Simulation summary

Cl_i in a-In-Ga-Zn-O (In:Ga:Zn = 1:2:1)
functional: DD-PBE0
remark: a learned potential made the glass; not checked against measurements; a lower hop is often missed; one hop doesn't show how mobile it is
σ(E<sub>a</sub>) over sites, lowest single hop of Cl, q = -1: 0.95 eV

clean, distorted cubic TaN(100) surface, C atom (bonded to 3 H and C) of intact adsorbed BuSH, coverage = 0.65/nm2
functional: RPBE ΔSCF on r²SCAN+rVV10 geometries
remark: not checked against measurements; the thin slab distorts; the surface is metastable, as it has a lower form; the slab is probably too thin, so it may be 0.4 eV off; the hole is probably overscreened in this small cell
core-level C 1s binding-energy shift (relative to C bonded to 3 H and C in gaseous BuSH, after adding the adsorbate-free surface's work function): -1.55 eV

Si (Fd-3m) doped with 1.56 at.% substitutional Cd (7.7×10²⁰ cm⁻³), regularly spaced neutral dopants, constrained to the pristine r2SCAN cell, no SO coupling
functional: DFT-r2SCAN
remark: not checked against measurements; its carriers are neither clearly free nor bound; the valence band edge is ill-defined
theoretical average energy above E<sub>v</sub> of the dopant-induced gap band in the majority-spin channel: 0.11 eV
theoretical bottom of the majority-spin impurity band in the band gap, measured from the valence band maximum: -0.07 eV
theoretical majority-spin in-gap impurity band maximum above the valence band edge: 0.32 eV
occupied fraction of the impurity-derived majority-spin gap states: 76 %
projection of the spin-up (majority) in-gap impurity band onto the Cd atom: 14 %
percentage of the dopant-induced majority-spin band in the gap residing on the atoms next to cadmium: 24 %

solution-phase Si-Si bond oxidation of Si(OH)<sub>3</sub>-Si(SiH<sub>3</sub>)<sub>3</sub> (Si cluster model, oxidizer: H<sub>2</sub>O<sub>2</sub>, solvent: water), stepwise oxidative pathway, 1 M etchant, 3 added explicit waters
functional: PBE0-D3(BJ)/SMD//B3LYP-D4
remark: this method missed its lab check
free energy of the pre-reaction complex with respect to the isolated reactants at 25 °C: 11.9 kJ/mol
Gibbs free energy of the intermediate (adduct) relative to the separated reactants at 25 °C: 78.1 kJ/mol
ΔG(TS2) vs. separated reactants (Si–O forming, Si–Si and O–O breaking, 2 H transfers, 25 °C): 80.4 kJ/mol
relative Gibbs energy of the post-reaction complex (25 °C, separated reactants as zero): -482.3 kJ/mol

Co occupying a Ni site at the coincidence-site-lattice Σ5 (210)[001] symmetric tilt boundary in fluorite NiSi<sub>2</sub>, solute coverage of one atom per 1.30 nm²
functional: RPBE
remark: not checked against measurements
energy change on moving the solute from a substitutional site in bulk NiSi<sub>2</sub> to the most stable segregation site: 0.06 eV

rutile tin dioxide (space group P4<sub>2</sub>/mnm), (Al<sub>Sn</sub>–Ta<sub>Sn</sub>) defect complex, charge +1, spin 1/2, about Cs symmetry, nucleus: Al with 6 O at 1.91 to 2.11 Å, part of the defect, 2.03 Å from the atom with the most spin
functional: r²SCAN on HSE06 geometries
remark: the isotropic part lacks core polarization
isotropic component of the aluminum-27 hyperfine interaction: -17.0 MHz
²⁷Al anisotropic hyperfine constant b (A∥ = a + 2b): 0.64 MHz

amorphous SiO2 between TiN(001) electrodes with 1.7 more O per nm², Ti atom (bonded to 5 N at 2.01 to 2.16 Å and 1 F at 2.21 Å; bonded to the added F; in the electrode's outer plane) at F on O's site (2.0 Å into the amorphous SiO2 from the electrode's outer plane) in a stack
functional: LAK ΔSCF on r²SCAN geometries
remark: atoms' shifts narrowly missed their lab check; one small model of the interface
Ti 2p3/2 XPS peak position in binding energy (E<sub>F</sub> = 0, calibrated to one measured peak): 455.27 eV
Ti 2p XPS peak shift on the binding-energy scale, measured from the mean position inside the defect-free electrode: 0.30 eV

Mo(PhEt) adsorbed on Mo(321) precovered with 13.2 O per nm², 1.67 nm² cell, PhEt: ethylbenzene
functional: rev-vdW-DF2
remark: the layer has a lower arrangement that the search missed
shortest Mo-Mo bond length at the adsorbate/surface interface: 2.54 angstrom
length of the longest C-C bond within the adsorbed species: 1.53 angstrom
maximum Mo–C bond distance in the adsorbate: 2.38 angstrom

the aqueous cleavage of the Ge-O bond of Ge(OH)3-OSiH3 (a cluster model of SiGe's oxide) by H3PO4, 4 further explicit waters, etchant at 1 mol/L, associative path
functional: PBE0-D3(BJ)/SMD//B3LYP-D4
remark: this method missed its lab check
relative Gibbs energy of the post-reaction complex (25 °C, separated reactants as zero): 12.4 kJ/mol

cubic CdTe (cadmium telluride) (space group F-43m), (110)[001] shear loading, all other σ<sub>ij</sub> = 0
functional: DFT-r2SCAN
normal strain ε<sub>n</sub> across the shear plane at γ = 21%: 1.0 %
normal strain ε<sub>n</sub> across the shear plane at γ = 24.5%: 3.0 %
normal strain ε<sub>n</sub> across the shear plane at γ = 25.4%: 4.3 %

pristine cobalt (0001) substrate, surface Co atom (bonded to 9 Co, and to Cl of the adsorbate; 0.1 Å above the adsorbate-free surface's top heavy atom; one of 6 alike) beside intact adsorbed TiCl4, coverage = 1.19/nm2
functional: r²SCAN+rVV10
shortest Co–Co bond length: 2.41 angstrom
longest Co–Co bond length: 2.48 angstrom
d(Co–Cl_ads): 2.43 angstrom

amorphous Ti<sub>48</sub>Al<sub>12</sub>C<sub>40</sub> (a-Ti<sub>48</sub>Al<sub>12</sub>C<sub>40</sub>), liquid-quenched, without atomic vibrations
functional: PBEsol + Kubo-Greenwood
remark: the same calculation in r2SCAN missed its lab check on glasses; some light atoms bonded to each other; a learned potential made the glass
ρ<sub>res</sub>: 225 micro-ohm cm

aqueous conversion of H<sub>3</sub>PO<sub>4</sub> + Al(OH)<sub>2</sub>(OAlCl<sub>2</sub>(H<sub>2</sub>O))(H<sub>2</sub>O) into P(O)(OH)<sub>2</sub>(OAlCl<sub>2</sub>(H<sub>2</sub>O)) + Al(OH)<sub>3</sub>(H<sub>2</sub>O), in pure water, 1 M undissociated molecules, continuum solvation only
functional: ωB97M-V/C-PCM//B3LYP-D4
remark: checked against only a few measurements
reaction free energy at 25 °C: 12.1 kJ/mol

baddeleyite (zirconia), (Ge<sub>Zr</sub>–Ge<sub>Zr</sub>) defect complex, charge -1, spin 1/2, about C1 symmetry, nucleus: O with 1 Ge at 1.87 Å and 2 Zr at 2.09 to 2.11 Å, 1.87 Å from the atom with the most spin
functional: DFT-HSE06
remark: this charge is never the stable one
site-projected net spin of p character (PAW sphere): 0.046 electrons

amorphous Si:H at 10 at.% H concentration (cell composition H<sub>12</sub>Si<sub>108</sub>), reaction Si-Si + HCl → Si-Cl + H-Si of one molecule with one Si-Si bond, at a 2.37 Å bond chosen as representative, where the Si under attack is bound to 4 Si and the departing Si to 4 Si, the latter's back bonds at 90°, 96° and 116° to the bond
functional: PBE0-D3(BJ) on r²SCAN+rVV10 geometries
remark: the same calculation in r2SCAN+rVV10 missed its lab check on reaction energies; a learned potential made the glass; some cells of the glass have a lower form; the molecule splits at another bond first
E(product) − E(empty glass) − E(free molecule): 0.78 eV

gaseous Ru(O2CH)3, name: tris(formato)ruthenium
functional: binary-encounter-Bethe (BEB) theory on G0W0 levels//ωB97X-D3(BJ)
remark: not checked against measurements
total electron-impact ionization cross section Q<sub>ion</sub>(10 eV): 0.0340 Å²
total electron-impact ionization cross section Q<sub>ion</sub>(12 eV): 0.460 Å²
total electron-impact ionization cross section Q<sub>ion</sub>(15 eV): 2.22 Å²
total electron-impact ionization cross section Q<sub>ion</sub>(20 eV): 5.96 Å²
total electron-impact ionization cross section Q<sub>ion</sub>(30 eV): 12.2 Å²
total electron-impact ionization cross section Q<sub>ion</sub>(50 eV): 18.3 Å²